Simulation summary

crystal & symmetry & functional & remark & result \\
\hline
Ga2Au4CuLa & R-3m, no. 166 & r2SCAN & - & La 5d contribution to N(EF) in states per eV per La atom 0.54; La 4f contribution to N(EF) in states per eV per La atom 0.082; Cu 3d contribution to N(EF) in states per eV per Cu atom 0.097; Au 5d contribution to N(EF) in states per eV per Au atom 0.092; Ga 4s contribution to N(EF) in states per eV per Ga atom 0.091; Ga 4p contribution to N(EF) in states per eV per Ga atom 0.46 \\
Mn3Tl4Cl10 & I4/mmm, no. 139 & HSE06 & - & max. abs. magnetic moment per Mn atom (within atomic spheres) 4.43 Bohr magnetons \\
YPr2K3S6 & C2/m, no. 12 & r2SCAN+rVV10 & 4f levels left out & convex hull distance ΔE_hull 5 meV atom⁻¹; density 3.47 g/cm³ \\
LiScVO4 & Imma & r2SCAN+U & - & atomic volume 11.0 A^3/atom \\
Li3FeRhO5 & P-1 & r2SCAN+U & - & Néel temperature 75 K; T_ord (mean field) 169 K; Curie–Weiss temperature 2.3 K; spin-wave bandwidth 135 meV; maximum spin wave speed c_max 4.8 km s⁻¹; minimum spin-wave velocity 1.6 km s⁻¹ \\
Ga2Ni & Fm-3m, no. 225 & r2SCAN & - & real permittivity ε′ at 633 nm -6.0; imaginary dielectric function ε2(633 nm) 9.3 \\
PtRh5Fe6 & P2/m, no. 10 & r2SCAN & - & magnetic moment at the Pt site 0.50 Bohr magnetons \\
Al2PtIrCo2Mn2 & P-4m2, no. 115 & r2SCAN & - & d ln M/d ln V 0.60; hydrostatic bulk modulus 191 GPa \\